At the HSE06-D3(BJ)//r²SCAN+rVV10 with a CCSD(T) cluster correction level, the etch step (*CH2)SiF2(CH3) + HF(g) → *CH3 + SiF3(CH3)(g) (HF breaking the last Si-C back bond) on hydroxylated α-cristobalite SiO$_{2}$(101) (4.9 OH/nm², single silanols) (A$_{cell}$ = 1.63 nm²) (remark: not checked against measurements) shows a binding energy of the reactant to the surface (negative if bound) of -0.59 eV, an E$_{rxn}$ (non-interacting products minus non-interacting reactants) of -1.14 eV, a ΔE (separated reactants → adsorbed products) of -1.51 eV and an energy required to desorb the volatile reaction product of 0.37 eV. At the HSE06-D3(BJ)//r²SCAN+rVV10 level, the reaction SiH4(g) + Cl* → H* + SiH3Cl(g) (exchange with a surface group; the two bonds swap partners) at a surface Si atom on strained Si$_{0.75}$Ge$_{0.25}$(001)-(2×1):Cl, lattice-matched in plane to Si (strain −1.0%) (in-plane supercell area 2.36 nm²) (remark: not checked against measurements; one random arrangement of the alloy) shows a binding energy before reaction (negative if bound) of -0.18 eV, a reaction energy with both reactants and products at infinite separation of 0.03 eV and a ΔE$_{rxn}$ from the separated reactants to the adsorbed products, prior to desorption of -0.03 eV. At the rev-vdW-DF2//r²SCAN+rVV10 level, the reaction O-H* + Si2Cl6 → O-Si(SiCl3)Cl2* + HCl (first ligand exchange; SiCl3 = trichlorosilyl) on hydroxyl-terminated β-Ga$_{2}$O$_{3}$(010), 5.8 terminal OH and 5.8 bridging OH per nm² (in-plane supercell area 1.37 nm²) (remark: not checked against measurements) shows a binding energy before reaction (negative if bound) of -0.62 eV, a reaction energy with both reactants and products at infinite separation of -0.64 eV, a ΔE$_{rxn}$ from the separated reactants to the adsorbed products, prior to desorption of -0.95 eV and an E$_{des}$ (product) of 0.32 eV. At the ωB97M-V//r²SCAN+rVV10 level, the ligand transfer F* + CCl4 → Cl* + CFCl3, which hands Cl to a top Al atom (originally bonded to 6 F) on 6-coordinate surface site on α-AlF$_{3}$(01$\bar{1}$2) (1.92 nm² slab cell) (remark: not checked against measurements) shows an initial-state adsorption energy E$_{ads}$ (negative values indicate binding) of -0.62 eV, an energy of the separated products relative to the separated reactants of 0.10 eV, a ΔE$_{rxn}$ (separated reactants → adsorbed products, before desorption) of -0.62 eV and a reaction energy of the product desorption step of 0.72 eV. At the rev-vdW-DF2//r²SCAN+rVV10 level, the reaction Hf(NMe2)4 → Hf(NMe2)3* + NMe2* (dissociative adsorption) on unpassivated Ru(0001) surface (in-plane supercell area 1.01 nm²) (remark: not checked against measurements) shows a binding energy before reaction (negative if bound) of -3.24 eV, a ΔE$_{rxn}$ from the separated reactants to the product of -2.70 eV and an energy of the product at the best site found, relative to the separated reactants of -3.35 eV. At the HSE06-D3(BJ)//r²SCAN+rVV10 level, the etch step *Hf + *OH + HBr(g) → *Hf-Br + H2O(g) (HBr turning OH into H2O; once the site has reacted with 1 HBr) on amorphous HfO$_{2}$ with an unpassivated surface (1.19 nm² slab cell) (remark: not checked against measurements; one patch of a glass that a learned potential made) shows an initial-state adsorption energy E$_{ads}$ (negative values indicate binding) of -0.75 eV, an energy of the separated products relative to the separated reactants of 0.69 eV, a ΔE$_{rxn}$ (separated reactants → separated products, most favourable site found) of 0.17 eV and a ΔE$_{rxn}$ (separated reactants → adsorbed products, before desorption) of -0.06 eV. According to ωB97M-V//r²SCAN+rVV10 with a CCSD(T) cluster correction, the reaction Si3H8(g) + H* → SiH3* + Si2H6(g) (exchange with a surface group; the molecule's Si atom gives one of its own H atoms to the leaving group, and takes the surface's) at a surface Si atom on H-terminated Si(001)-(2×1) under −1.5% biaxial strain (in-plane supercell area 2.29 nm²) (remark: not checked against measurements) has a binding energy before reaction (negative if bound) of -0.58 eV, a reaction energy with both reactants and products at infinite separation of -0.28 eV, a ΔE$_{rxn}$ from the separated reactants to the adsorbed products, prior to desorption of -0.69 eV and an E$_{des}$ (product) of 0.41 eV. At the ωB97M-V//r²SCAN+rVV10 level, the etch step (*Ge)2(*SiH)GeH + HCl(g) → (*Ge)(*SiH)GeHCl + *GeH (HCl breaking the Ge-Ge back bond) on Si0.5Ge0.5(100)-(2×1), with one H on each dimer atom (1.22 nm² cell) (remark: not checked against measurements; one random arrangement of the alloy) shows an initial-state adsorption energy E$_{ads}$ (negative values indicate binding) of -0.22 eV and a ΔE from the separated reactants to the product of 0.09 eV. According to r²SCAN+rVV10, the etch step CCl4(g) → CCl3 (near the surface, with no covalent bond to it) + Cl (on 1 Al) (CCl4 breaking its C-Cl bond) on (111)-oriented aluminum with a clean surface (1.10 nm² slab cell) (remark: not checked against measurements) has an initial-state adsorption energy E$_{ads}$ (negative values indicate binding) of -0.37 eV. According to RPBE//r²SCAN+rVV10, the ligand transfer O* + COF2 → O-COF* + F*, which hands F to a top Zn atom (originally bonded to 3 O) on clean wurtzite ZnO(10$\bar{1}$0) surface (1.34 nm² slab cell) (remark: not checked against measurements) has an initial-state adsorption energy E$_{ads}$ (negative values indicate binding) of -0.45 eV and a ΔE from the separated reactants to the product of -1.58 eV. At the r²SCAN+rVV10 level, the reaction AsH3(g) → AsH2* + H* (dissociative adsorption; AsH2 goes to the Si atom and H to the Sb atom) at the two atoms of one dimer (bare Si and bare Sb) on clean Si(001)-(2×1) surface (in-plane supercell area 2.36 nm²) (remark: not checked against measurements; the adsorbed state is at another site) shows a binding energy before reaction (negative if bound) of -0.94 eV. At the RPBE//r²SCAN+rVV10 level, the reaction SiH3(NiPr2) → SiH3* + NiPr2* (dissociative adsorption) on unpassivated Mo(110) surface (in-plane supercell area 1.12 nm²) (remark: not checked against measurements) shows a binding energy before reaction (negative if bound) of -0.89 eV, a ΔE$_{rxn}$ from the separated reactants to the product of -0.89 eV and an energy of the product at the best site found, relative to the separated reactants of -1.40 eV. At the HSE06-D3(BJ)//r²SCAN+rVV10 level, the reaction O-AlMe(OiPr)* + H2O → O-Al(OH)(OiPr)* + CH4 (co-reactant's ligand exchange; following O-H* + AlMe2(OiPr) → O-AlMe(OiPr)* + CH4; the grafted Al is bonded to two O of the surface) on OH-covered a-InGaZnO$_{4}$ with 6.9 OH nm⁻² (in-plane supercell area 1.16 nm²) (remark: not checked against measurements; one patch of a glass that a learned potential made) shows a binding energy before reaction (negative if bound) of -0.85 eV, a reaction energy with both reactants and products at infinite separation of -1.33 eV, a ΔE$_{rxn}$ from the separated reactants to the adsorbed products, prior to desorption of -1.50 eV and an E$_{des}$ (product) of 0.16 eV. At the RPBE//r²SCAN+rVV10 level, the ligand transfer F* + Si(CH3)4 → CH3* + SiF(CH3)3, which hands CH3 to a top In atom (originally bonded to 3 O and 3 F) on fluorinated bixbyite In$_{2}$O$_{3}$(111), F areal density 3.4 × 10¹⁴ cm⁻² (1.78 nm² slab cell) (remark: not checked against measurements) shows an initial-state adsorption energy E$_{ads}$ (negative values indicate binding) of 0.30 eV, an energy of the separated products relative to the separated reactants of 0.45 eV, a ΔE$_{rxn}$ (separated reactants → adsorbed products, before desorption) of 0.86 eV and a reaction energy of the product desorption step of -0.41 eV. At the HSE06-D3(BJ)//r²SCAN+rVV10 level, the ligand transfer F* + GaCl3 → Cl* + GaFCl2, which hands Cl to a top Zr atom (originally bonded to 5 F and 3 O) on fluorinated monoclinic ZrO2(-111), with 18.0 F per nm² (1.33 nm² cell) (remark: not checked against measurements; the starting site has a lower form; the surface is metastable, as it has a lower form) shows an initial-state adsorption energy E$_{ads}$ (negative values indicate binding) of -1.14 eV. At the HSE06-D3(BJ)//r²SCAN+rVV10 with a ωB97M-V cluster correction level, the etch step ClF3(g) → ClF2 (near the surface, with no covalent bond to it) + F (held as an anion, near the surface but with no covalent bond to it), with none of the surface's bonds parted (the first reaction of ClF3 near the Si-N back bond (to *NH) of (*N)2(*NH)SiF) on NH$_{2}$/NH-terminated β-Si$_{3}$N$_{4}$(0001) (6.0 and 6.0 nm⁻², respectively) (1.50 nm² slab cell) (remark: not checked against measurements) shows an initial-state adsorption energy E$_{ads}$ (negative values indicate binding) of -0.43 eV.